[RPBE] Cu impurity at the Σ5 (310)[001] symmetric tilt grain boundary in face-centered cubic Al, one solute atom per 1.01 nm² (remark: the same calculation in r2SCAN missed its lab check): solute binding energy at the most stable site relative to a substitutional site in bulk Al, negative if bound = -0.35 eV